Calculations on LaPd<sub>3</sub>Ga<sub>9</sub> in C2/m, monoclinic with r2SCAN meta-GGA yield a heat of formation of -0.45 eV atom⁻¹. With r²SCAN+rVV10, we obtain for V<sub>7</sub>S<sub>12</sub> in C2/m, monoclinic a max. atomic-sphere spin moment m<sub>s</sub> of 1.68 μB. With r2SCAN meta-GGA, we obtain for Ca<sub>2</sub>MgAu<sub>9</sub>Zn<sub>2</sub> in C222, orthorhombic a n(Au 5d) per atom summed over filled states of 9.8, a band center ε_5d − E<sub>F</sub> of occupied Au states of -4.64 eV, a n(Zn 3d) per atom summed over filled states of 10 and a band center ε_3d − E<sub>F</sub> of occupied Zn states of -7.59 eV. Calculations on Y6ZnAl5 in Cmmm with r2SCAN meta-GGA yield a Bader partial charge averaged over Y sites of 1.37 e, a Bader partial charge averaged over Zn sites of -1.16 e and a Bader partial charge averaged over Al sites of -1.41 e. With r2SCAN meta-GGA, we obtain for K<sub>2</sub>PtIn<sub>2</sub>O<sub>6</sub> in C2/m, monoclinic a volume of 15.1 A^3/atom. Calculations on Ba<sub>2</sub>Fe<sub>2</sub>O<sub>5</sub> in C2/c, monoclinic with r2SCAN meta-GGA yield an antiferromagnetic transition temperature of 621 K, a T<sub>MFA</sub> of 1200 K, a Weiss constant θ of -1180 K, a magnon bandwidth of 135 meV, a spin-wave velocity v<sub>sw</sub> (maximum) of 48 km s⁻¹ and a slowest spin-wave velocity v<sub>sw</sub> of 29 km s⁻¹. Calculations on TmIn<sub>3</sub> in Pm-3m, cubic with r2SCAN meta-GGA yield a lightness (L*) of 89, a CIE 1976 a* coordinate of -1, a b* (CIELAB color) of 2 and a colour coordinate C* (CIELAB) of 3. Calculations on Cs2Pb(OH)6 in R-3 with r2SCAN meta-GGA yield a heat of formation of -1.24 eV atom⁻¹.